First-principles data

| Crystal | Space group | Case | Functional | Remark | Result |
|---|---|---|---|---|---|
| cubic Y2O3 | Ia-3, No. 206 | hafnium on the yttrium site (HfY), Y site with 6 O ligands, mean bond length 2.28 Å, net spin moment 1 μB when the charge is 0 and 0 μB when it is -1, metastable geometry at charge 0 | r2SCAN | such values missed their lab check | relaxation energy (charge 0, from the geometry of charge -1) 1.16 eV; Huang Rhys factor (charge 0, from the geometry of charge -1) 39; effective phonon energy (charge 0, along the 0/-1 configuration coordinate) 24 meV; effective phonon energy (charge -1, along the 0/-1 configuration coordinate) 19 meV |
| 4H-SiC | P63mc | Al on Si's site next to a vacancy of Si, on the hexagonal site of Si and the quasi-cubic site of Si, net spin 3 μB at charge -2 and 2 μB at charge -3 | HSE06 | the spin is unsure; the pair isn't bound at some charges; such values missed their lab check | relaxation energy (charge -2, from the geometry of charge -3) 0.35 eV; Huang Rhys factor (charge -2, from the geometry of charge -3) 5.1; effective phonon energy (charge -2, along the -2/-3 configuration coordinate) 59 meV; relaxation energy (charge -3, from the geometry of charge -2) 0.35 eV; Huang Rhys factor (charge -3, from the geometry of charge -2) 5.0; effective phonon energy (charge -3, along the -2/-3 configuration coordinate) 62 meV |
| ZB InP | - | indium-on-phosphorus antisite defect (InP), μ_tot(q = 0) = 2 μB, μ_tot(q = -1) = 1 μB | HSE06 | such values missed their lab check | relaxation energy (charge 0, from the geometry of charge -1) 0.24 eV; Huang Rhys factor (charge 0, from the geometry of charge -1) 17; effective phonon energy (charge 0, along the 0/-1 configuration coordinate) 13 meV; relaxation energy (charge -1, from the geometry of charge 0) 0.26 eV; Huang Rhys factor (charge -1, from the geometry of charge 0) 17; effective phonon energy (charge -1, along the 0/-1 configuration coordinate) 14 meV |
| zinc-blende GaAs | - | tin on the gallium site paired with an arsenic monovacancy (SnGa–VAs), μ_tot(q = 0) = 0 μB, μ_tot(q = -1) = 1 μB | DD-r²SCAN | the same atoms are lower as another defect; such values missed their lab check | relaxation energy (charge 0, from the geometry of charge -1) 0.30 eV; Huang Rhys factor (charge 0, from the geometry of charge -1) 26; effective phonon energy (charge 0, along the 0/-1 configuration coordinate) 11 meV; relaxation energy (charge -1, from the geometry of charge 0) 0.49 eV; Huang Rhys factor (charge -1, from the geometry of charge 0) 39; effective phonon energy (charge -1, along the 0/-1 configuration coordinate) 12 meV |
| monoclinic HfO2 | P21/c | C on O's site next to Sn on Hf's site, on the O site with 3 Hf neighbours at a mean 2.08 Å, net spin 0 μB at charge +2 and 1 μB at charge +1, in a metastable form at charge +1 | HSE06 | it has rearranged away from the named sites; one charge is never the lowest (negative U); such values missed their lab check | relaxation energy (charge +2, from the geometry of charge +1) 1.20 eV; Huang Rhys factor (charge +2, from the geometry of charge +1) 40; effective phonon energy (charge +2, along the +2/+1 configuration coordinate) 25 meV; relaxation energy (charge +1, from the geometry of charge +2) 0.92 eV; Huang Rhys factor (charge +1, from the geometry of charge +2) 36; effective phonon energy (charge +1, along the +2/+1 configuration coordinate) 20 meV |
| zinc-blende Si0.5Ge0.5 | - | phosphorus on the silicon site paired with a germanium monovacancy (PSi–VGe), ordered alloy, total magnetic moment 1 μB for q = 0 and 0 μB for q = -1 | DD-r²SCAN | the same atoms are lower as another defect; a lower electronic state was found; such values missed their lab check | relaxation energy (charge 0, from the geometry of charge -1) 0.21 eV; Huang Rhys factor (charge 0, from the geometry of charge -1) 16; effective phonon energy (charge 0, along the 0/-1 configuration coordinate) 13 meV; relaxation energy (charge -1, from the geometry of charge 0) 0.40 eV; Huang Rhys factor (charge -1, from the geometry of charge 0) 24; effective phonon energy (charge -1, along the 0/-1 configuration coordinate) 16 meV |
| tetragonal TiSrO3 | I4/mcm, No. 140 | silver on the titanium site (AgTi), μ_tot(q = 0) = 1 μB, μ_tot(q = -1) = 2 μB | HSE06 | one charge is never the lowest (negative U); depends on the cell's size; may include a distortion of the host itself; such values missed their lab check | relaxation energy (charge 0, from the geometry of charge -1) 0.99 eV; Huang Rhys factor (charge 0, from the geometry of charge -1) 21; effective phonon energy (charge 0, along the 0/-1 configuration coordinate) 39 meV; relaxation energy (charge -1, from the geometry of charge 0) 1.15 eV; Huang Rhys factor (charge -1, from the geometry of charge 0) 23; effective phonon energy (charge -1, along the 0/-1 configuration coordinate) 43 meV |
| ordered Hf0.5Zr0.5O2 | Pc, No. 7 | silicon on the hafnium site (SiHf), μ_tot(q = 0) = 0 μB, μ_tot(q = -1) = 1 μB, q = 0 in a metastable atomic configuration | HSE06 | from an extrapolated curve; such values missed their lab check | relaxation energy (charge -1, from the geometry of charge 0) 1.69 eV; Huang Rhys factor (charge -1, from the geometry of charge 0) 57 |